Relaxed structures from a DFT study of one impact of a neutral 5 eV F atom on Si(100)-(2×1), with one F on each dimer atom; incident along the normal, on a line that passes 1.31 Å from Si 2.5 Å below the top and 0.63 Å from Si 3.9 Å below the top

They can include metastable forms, forms that only their symmetry keeps from distorting, and reference structures, such as a clean host or a free molecule. Many lattices were held, and may come from another functional. Learned potentials proposed many of the starting structures, and made any amorphous part.

A slab after an impact (17 F, 32 H and 144 Si atoms), relaxed in r2SCAN with the first 64 atoms held:
193
Lattice="10.8715 10.8715 0 -10.8715 10.8715 0 0 0 27.2" pbc="T T F"
H 0.805 0.805 2.004
H 1.912 1.912 2.004
H -1.914 3.522 2
H 3.523 3.523 2.004
H -0.804 4.632 2
H 4.63 4.63 2.004
H -4.63 6.241 2.004
H 0.804 6.24 2
H 6.241 6.241 2.004
H -3.523 7.348 2.004
H 1.914 7.35 2
H 7.348 7.348 2.004
H -7.35 8.957 2
H -1.912 8.959 2.004
H 3.522 8.957 2
H 8.959 8.959 2.004
H -6.24 10.068 2
H -0.806 10.066 2.004
H 4.632 10.068 2
H 10.066 10.066 2.004
H -4.632 11.675 2
H 0.805 11.677 2.004
H 6.24 11.675 2
H -3.522 12.786 2
H 1.912 12.784 2.004
H 7.35 12.786 2
H -1.914 14.393 2
H 3.523 14.395 2.004
H -0.804 15.503 2
H 4.63 15.502 2.004
H 0.804 17.111 2
H 1.914 18.221 2
Si 0 0 2.927
Si -2.718 2.718 2.927
Si 2.718 2.718 2.927
Si -5.436 5.436 2.927
Si 0 5.436 2.927
Si 5.436 5.436 2.927
Si -8.154 8.154 2.927
Si -2.718 8.154 2.927
Si 2.718 8.154 2.927
Si 8.154 8.154 2.927
Si -5.436 10.872 2.927
Si 0 10.872 2.927
Si 5.436 10.872 2.927
Si -2.718 13.589 2.927
Si 2.718 13.589 2.927
Si 0 16.307 2.927
Si -1.359 1.359 4.286
Si -4.077 4.077 4.286
Si 1.359 4.077 4.286
Si -6.795 6.795 4.286
Si -1.359 6.795 4.286
Si 4.077 6.795 4.286
Si -9.513 9.513 4.286
Si -4.077 9.513 4.286
Si 1.359 9.513 4.286
Si 6.795 9.513 4.286
Si -6.795 12.231 4.286
Si -1.359 12.231 4.286
Si 4.077 12.231 4.286
Si -4.077 14.948 4.286
Si 1.359 14.948 4.286
Si -1.359 17.666 4.286
Si -0.003 2.72 5.65
Si -2.72 5.434 5.631
Si -5.434 8.151 5.649
Si -0.002 8.152 5.633
Si -8.154 10.872 5.632
Si 2.717 10.87 5.633
Si 8.142 10.891 5.636
Si -5.437 13.589 5.634
Si 5.431 13.584 5.637
Si -2.718 16.305 5.626
Si 2.738 16.295 5.637
Si 0 19.026 5.623
Si 2.715 5.437 5.654
Si 5.433 8.152 5.656
Si -2.717 10.869 5.654
Si -0.001 13.586 5.656
Si -1.385 4.077 6.997
Si -4.077 6.769 6.998
Si 1.333 6.797 7.003
Si -6.796 9.529 6.991
Si -1.357 9.487 7.004
Si 4.053 9.514 7.003
Si 9.536 9.543 6.954
Si -9.498 12.229 6.993
Si -4.089 12.242 6.998
Si 1.36 12.206 7.003
Si 6.764 12.228 7.007
Si -6.786 14.936 7
Si 4.075 14.919 7.008
Si -1.384 14.957 6.996
Si -4.067 17.639 6.994
Si 1.389 17.69 6.953
Si -8.157 8.175 8.342
Si 8.156 8.196 8.282
Si -10.852 10.87 8.346
Si 0.046 16.31 8.284
Si -0.042 5.443 8.356
Si -2.712 8.113 8.357
Si 2.68 8.165 8.361
Si 0.012 10.834 8.362
Si -5.454 10.893 8.363
Si 5.395 10.87 8.372
Si 2.716 13.549 8.372
Si -8.137 13.573 8.367
Si -2.74 13.597 8.373
Si 8.109 13.601 8.356
Si -5.427 16.283 8.372
Si 5.448 16.264 8.358
Si -1.053 17.972 9.486
Si 1.329 4.062 9.647
Si 4.045 6.769 9.648
Si -4.092 9.492 9.643
Si 9.49 12.223 9.632
Si 4.067 17.648 9.629
Si 6.771 9.477 9.66
Si -9.456 9.57 9.742
Si -1.381 12.198 9.651
Si 1.329 14.927 9.665
Si -1.4 6.753 9.782
Si 1.337 9.49 9.793
Si -6.8 12.227 9.791
Si 4.054 12.209 9.793
Si -4.157 14.866 9.792
Si 6.762 14.914 9.796
F -1.987 17.043 10.685
Si 8.132 10.853 10.945
Si -0.037 2.703 10.968
Si 2.686 5.415 10.974
Si -5.456 8.129 10.955
Si 5.414 8.089 10.983
Si -2.737 10.839 10.978
Si -0.059 13.567 10.986
Si 2.708 16.287 10.951
Si -0.041 8.112 11.146
Si -2.756 5.393 11.187
Si -8.144 10.884 11.181
Si 2.698 10.85 11.182
Si -5.478 13.543 11.245
Si 5.402 13.557 11.193
Si 0.094 19.119 11.157
Si -3.068 15.953 11.545
Si 1.25 1.377 12.419
Si 1.35 6.707 12.421
Si -4.183 6.81 12.432
Si -6.775 9.413 12.419
Si 4.106 9.409 12.435
Si -1.445 9.5 12.424
Si 9.416 9.528 12.395
Si 6.823 12.117 12.432
Si 1.263 12.261 12.438
Si 3.977 14.984 12.447
Si 1.377 17.571 12.396
Si -1.351 3.973 12.462
Si 3.952 4.105 12.472
Si -4.045 12.102 12.48
Si 6.568 6.779 12.588
Si -1.371 14.714 12.592
Si 2.141 3.171 13.626
Si 0.459 4.898 13.627
Si 3.095 7.662 13.642
Si -3.259 8.601 13.619
Si 7.656 8.571 13.64
Si -4.978 10.29 13.633
Si 5.926 10.295 13.627
Si -0.48 11.241 13.643
Si 10.344 11.303 13.623
Si 8.618 13.015 13.64
Si 2.152 14.084 13.629
Si 0.421 15.807 13.639
Si 4.875 16.796 13.638
Si 3.151 18.504 13.619
Si 4.732 5.921 13.743
Si -2.225 12.877 13.753
F 2.514 2.785 15.143
F 2.685 8.103 15.134
F -2.882 8.231 15.139
F 8.137 8.175 15.124
F 5.522 10.679 15.137
F -0.023 10.812 15.126
F 10.801 10.846 15.098
F 8.16 13.363 15.144
F 2.543 13.691 15.141
F 0.027 16.285 15.125
F 2.699 18.951 15.099
F 0.127 5.296 15.151
F -5.357 10.655 15.154
F 5.263 16.405 15.15
F 5.054 5.564 15.278
F -2.582 13.196 15.288
